Simulation summary

compound	functional	remark	result	observed
a-La₀.₆Y₀.₄O₁.₅ on 4H-SiC	r²SCAN with hybrid band edges	a learned potential made the glass; this method failed a lab check: barrier for electrons	electron barrier 0.0390 eV	-
hexagonal SrPd₅(10-10)/tetragonal PbTiO₃(100) Schottky contact	r²SCAN+rVV10 with HSE06 band edges	this method failed a lab check: a barrier's change between two metals on one substrate	electron barrier 0.304 eV; hole barrier 2.55 eV	-
CuZn(110)/monolayer ZrSe₂ contact	r²SCAN+rVV10 with HSE06 band edges	this method failed a lab check: a barrier's change between two contacts, against spectra	electron barrier 0.248 eV; hole barrier 0.794 eV	-
face-centered cubic Au(110)/orthorhombic CaB₂O₄(001) Schottky contact	r²SCAN+rVV10 with HSE06 band edges	this method failed a lab check: a barrier's change between two metals on one substrate	electron barrier 3.82 eV; hole barrier 3.40 eV	-
orthorhombic Cu₃Ge(001)/trigonal Pr₂O₂S(01-11) Schottky contact	r²SCAN+rVV10 with HSE06 band edges	this method failed a lab check: a barrier's change between two metals on one substrate; 4f levels left out	electron barrier 1.73 eV; hole barrier 2.15 eV	-
Rh(111) on a wurtzite-type BeO(10−10) substrate	r²SCAN+rVV10 with HSE06 band edges	-	electron barrier 5.73 eV	-
cubic Co₂MnGa(100)/PbFCl-type LaSF(001) Schottky contact	r²SCAN+rVV10 with HSE06 band edges	this method failed a lab check: a barrier's change between two metals on one substrate	electron barrier -0.0585 eV; hole barrier 2.41 eV	-
monolayer MoS2 on Cu(111)	r²SCAN+rVV10 with HSE06 band edges	this method failed a lab check: a barrier's change between two contacts, against spectra	electron barrier 0.493 eV; hole barrier 1.58 eV	-
TaN(10-11) (P-6m2)/β-ZrMo₂O₈(001) Schottky contact	r²SCAN+rVV10 with HSE06 band edges	this method failed a lab check: a barrier's change between two metals on one substrate	electron barrier 0.416 eV; hole barrier 3.91 eV	-
hexagonal Hf₂S(10-10)/B3 BeTe(110) Schottky contact	r²SCAN+rVV10 with HSE06 band edges	this method failed a lab check: a barrier's change between two metals on one substrate	electron barrier 1.12 eV; hole barrier 1.27 eV	-
hexagonal WC(11-20)/orthorhombic Si₂N₂O(100) Schottky contact	r²SCAN+rVV10 with HSE06 band edges	this method failed a lab check: a barrier's change between two metals on one substrate	electron barrier 3.97 eV; hole barrier 2.69 eV	-
orthorhombic PdGe(111)/tetragonal AgAlSe₂(110) Schottky contact	r²SCAN+rVV10 with HSE06 band edges	this method failed a lab check: a barrier's change between two metals on one substrate	electron barrier 0.949 eV; hole barrier 1.36 eV	-
W(110) on a rock salt-type MgO(001) substrate	r²SCAN+rVV10 with HSE06 band edges	-	electron barrier 3.25 eV	-
P63/mmc Ti(0001) on F-43m InP(110)	r²SCAN+rVV10 with HSE06 band edges	this method failed a lab check: a barrier's change between two metals on one substrate	electron barrier 0.138 eV; hole barrier 1.24 eV	Ti on InP: Schottky barrier for electrons = 0.53 eV ((100) face, 300 K, n-type, chemically etched surface, Au/Ti contact, C-V), Schottky barrier for holes = 0.74 eV (p-type)
monolayer WSi2N4 on Pb(100)	r²SCAN+rVV10 with HSE06 band edges	this method failed a lab check: a barrier's change between two contacts, against spectra	electron barrier 0.755 eV; hole barrier 1.94 eV	-
Pd(111)/monolayer PdSe₂ contact	r²SCAN+rVV10 with HSE06 band edges	this method failed a lab check: a barrier's change between two contacts, against spectra	electron barrier 1.01 eV; hole barrier 1.23 eV	-
HfGe₂/AlGaAs₂(001) Schottky junction	r²SCAN with HSE06 band edges	this method failed a lab check: a barrier's change between two contacts on one III–V crystal; this method failed a lab check: a barrier's change between two nitrides or other such compounds on Si or Ge	electron barrier 0.994 eV; hole barrier 0.745 eV	-
P63/mmc C(0001) on Cccm SrGa2Te4(010)	r²SCAN+rVV10 with HSE06 band edges	this method failed a lab check: a barrier's change between two metals on one substrate	electron barrier 0.895 eV; hole barrier -0.0484 eV	-
tetragonal TiAl(110)/cubic Li₂S(111) Schottky contact	r²SCAN+rVV10 with HSE06 band edges	this method failed a lab check: a barrier's change between two metals on one substrate	electron barrier 1.52 eV; hole barrier 2.81 eV	-
TaN(100)/monolayer PtS₂ contact	r²SCAN+rVV10 with HSE06 band edges	the sheet didn't stay whole; this method failed a lab check: a barrier's change between two contacts, against spectra	electron barrier 0.991 eV; hole barrier 1.66 eV	-
hexagonal NbSe₂(0001)/cubic InP(110) Schottky contact	r²SCAN+rVV10 with HSE06 band edges	this method failed a lab check: a barrier's change between two metals on one substrate	electron barrier 0.741 eV; hole barrier 0.641 eV	-
D03 LaMg₃(100)/orthorhombic perovskite KNbO₃(100) Schottky contact	r²SCAN+rVV10 with HSE06 band edges	this method failed a lab check: a barrier's change between two metals on one substrate	electron barrier -0.0602 eV; hole barrier 3.35 eV	-
cubic ScAl₃(110)/cubic antiperovskite Ca₃PN(110) Schottky contact	r²SCAN+rVV10 with HSE06 band edges	this method failed a lab check: a barrier's change between two metals on one substrate	electron barrier 0.534 eV; hole barrier 1.08 eV	-
face-centered cubic Au(111)/orthorhombic Cs₂S₃(110) Schottky contact	r²SCAN+rVV10 with HSE06 band edges	this method failed a lab check: a barrier's change between two metals on one substrate	electron barrier 1.51 eV; hole barrier 0.904 eV	-